Calculations on NaSeBr4 in #2 with r2SCAN+rVV10 shifted to the HSE06 gap yield a long-wavelength refractive index of 3.15, an ion-clamped dielectric constant of 9.92, a long-wavelength Δn of 1.851, a birefringence at 589 nm of 2.596, a direct absorption edge (α = 1 μm⁻¹) of 1.09 eV and a computed absorption onset relative to the band gap of 0.27 eV.

Calculations on Cs4CeSm3S8 in #166 with r2SCAN+rVV10 shifted to the HSE06 gap yield a long-wavelength refractive index of 2.02, an ion-clamped dielectric constant of 4.08, an index of refraction n for 589 nm light of 2.07, a long-wavelength Δn of 0.059, a birefringence at 589 nm of 0.068 and a direct absorption edge (α = 1 μm⁻¹) of 4.98 eV.